Simulation summary

Zn2TeSe (P-4m2, tetragonal) by r²SCAN+rVV10 => ρ 5.54 g/cm^3, energy above the lowest-energy combination of other phases 25 meV/atom, E_coh 2.78 eV atom⁻¹
BeV2O6 (beryllium vanadium oxide) (C2, monoclinic) by HSE06 => theoretical band gap 3.92 eV
Co2MnSiO6 (Pna21, orthorhombic) by r²SCAN+U => magnetization M 0.00 μB per atom
MgFeCu2 intermetallic (Cm, monoclinic) by r2SCAN => average volume per atom 13.7 Å³ per atom
distorted perovskite SrHfS3 by r²SCANh => theoretical band gap 1.57 eV
Rh3Sn intermetallic (Pm-3m, cubic) by r2SCAN => average volume per atom 15.1 Å³ per atom
InRhTiO5 (indium rhodium titanium oxide) (P-1, triclinic) by r2SCAN => ρ 6.18 g/cm^3, energy above the lowest-energy combination of other phases 55 meV/atom, E_coh 5.39 eV atom⁻¹
Ta4Mo2C5 (tantalum molybdenum carbide) (R-3m, rhombohedral) by r2SCAN => G-modulus 157.7 GPa, E-modulus 405 GPa
Pt2WO5 (platinum tungsten oxide) (P1, triclinic) by r2SCAN => ρ 9.76 g/cm^3, energy above the lowest-energy combination of other phases 89 meV/atom, E_coh 5.51 eV atom⁻¹, Fermi-level density of states 0.23 per eV per atom
wurtzite-derived ZnSiN2(100) slab by r2SCAN => surface formation energy 2.14 J m⁻²
Mg4Ru2O9 (magnesium ruthenium oxide) (P-3c1, trigonal) by r2SCAN (remark: with a gain too small to trust) => twist rate of the spin spiral 471 ° per nm, pitch length of the magnetic spiral 8 Å
alpha-MnTe2O5 by r²SCAN+U => B_0 54 GPa
Sc3InN4 (scandium indium nitride) (Cmmm, orthorhombic) by r2SCAN => E_f -1.59 eV atom⁻¹
Al2B5 (aluminum boride) (P-3m1, trigonal) by r2SCAN => E_f -0.03 eV atom⁻¹
Y2CoNi9 intermetallic (Cmmm, orthorhombic) by r2SCAN => maximum magnetic moment on an individual atom 1.90 μB, J_s 0.37 T, absolute spin polarisation at the Fermi level 56 %, FM stabilisation energy against the most favourable competing order 42 meV per magnetic atom
α-PbO2-type SnO2, NSP calculation by r²SCAN+rVV10 => E_f -1.94 eV atom⁻¹ [experiment: SnO2 (P42/mnm): formation enthalpy -1.995 eV/atom (298 K)]
Cd8Te7Se (F-43m, cubic) by r²SCAN+rVV10 => magnetization M 0.00 μB per atom
YMnSi (yttrium manganese silicide) (P4/nmm, tetragonal) by r2SCAN => E_f -0.67 eV atom⁻¹
Tl2Se3 (thallium selenide) (R-3m, rhombohedral) by r²SCAN+rVV10 => average volume per atom 25.8 Å³ per atom
BeB2C2 (Pnnm, orthorhombic) by r2SCAN => magnetization M 0.00 μB per atom
Ru2WO7 (ruthenium tungsten oxide) (P21/c, monoclinic) by r²SCAN+rVV10 => maximum magnetic moment on an individual atom 0.92 μB, J_s 0.00 T, FM stabilisation energy against the most favourable competing order -55 meV per magnetic atom
Tl4In2Se5 (thallium indium selenide) (P21/c, monoclinic), temperature: 300 by Boltzmann equation in r²SCAN+rVV10 => mean fractional phonon linewidth at room temperature from r²SCAN Boltzmann transport calculations 8.34 %
YPtAuCd intermetallic (F-43m, cubic), (110) face by r²SCAN+rVV10 => surface formation energy 1.25 J m⁻²
GeSe (R-3m, rhombohedral) by r²SCAN+rVV10 => theoretical band gap 0.10 eV [experiment: GeSe (orthorhombic): band gap 1.2 eV (approximate value)]
YSnVS5 (C2/m) by r²SCAN+rVV10 => ρ 3.86 g/cm^3, energy above the lowest-energy combination of other phases 84 meV/atom, E_coh 4.78 eV atom⁻¹
BaSrTiF6 (barium strontium titanium fluoride) (Pbcn, orthorhombic) by r²SCAN+U => theoretical smallest direct gap 1.75 eV
Mg3HfO5 (magnesium hafnium oxide) (Pmn21, orthorhombic) by r2SCAN => E_f -3.19 eV atom⁻¹
FeMo3O6 (R3) by r²SCAN+U => maximum magnetic moment on an individual atom 3.88 μB, J_s 0.00 T, FM stabilisation energy against the most favourable competing order -236 meV per magnetic atom
Ru2SiO6 (P42/mnm) by r2SCAN => average volume per atom 9.6 Å³ per atom
ZnIn2SiN4 (P21, monoclinic) by r2SCAN => average volume per atom 12.8 Å³ per atom
Ag2CuAsS4 (I-42m, tetragonal) by HSE06 => theoretical band gap 1.02 eV
BiCoGeO5 (P21/c), no spin by r²SCAN+U+rVV10 => theoretical smallest direct gap 2.08 eV